Simulation summary

crystal & space group & case & method & remark & E$_{form}$ [eV atom⁻¹] & expt. \\
\hline
Al$_{5}$InN$_{6}$ & C2/m, monoclinic & - & PET-MAD-S 1.6 (machine-learned potential) & - & -1.1 & - \\
PbGeSiO6 & P2 & - & DFT-PBE & - & -1.5 & - \\
AgCu2Al & Imm2 & - & DFT-PBE & doubtful: it includes the strain energy of another functional's geometry & -0.1 & - \\
HfW$_{5}$N$_{6}$ & P$\bar{6}$m2, hexagonal & - & PET-OMat-S (machine-learned potential) & - & -0.3 & - \\
Ta2NbCN2 & Pm & - & WC & doubtful: it includes the strain energy of another functional's geometry & -1.1 & - \\
MgSc2NbO6 & R32 & - & SevenNet-l3i5 (machine-learned potential) & - & -2.8 & - \\
CdHgSSe & R3m, rhombohedral & - & PET-OMat-S (machine-learned potential) & - & -0.4 & - \\
ReSeTe & P$\bar{6}$m2, hexagonal & - & PET-OMat-S (machine-learned potential) & doubtful: it includes the strain energy of another functional's geometry & 0.1 & - \\
CoTi$_{2}$ & P$\bar{3}$m1, trigonal & - & PET-OMat-S (machine-learned potential) & - & 0.0 & - \\
GaHfN$_{2}$F & P$\bar{6}$m2, hexagonal & - & DFT-PBE & - & -1.2 & - \\
MnFeCo$_{6}$Si$_{8}$ & R3, rhombohedral & - & DFT-PBE & doubtful: it includes the strain energy of another functional's geometry & -0.5 & - \\
α-bismuth fluoride & - & P$\bar{4}$3m before relaxation & SevenNet-0+D3(BJ) (machine-learned potential) & - & -2.2 & formation enthalpy -904 kJ/mol (cubic) \\